Computed values

- Ti at the Al site of the metastable Σ5 (310)[001] symmetric tilt boundary in θ-phase CuAl₂, area per solute atom of 0.91 nm²: DFT-PBEsol (remark: not checked against measurements) E_seg,min (from a substitutional site in bulk CuAl₂, negative if bound) -0.76 eV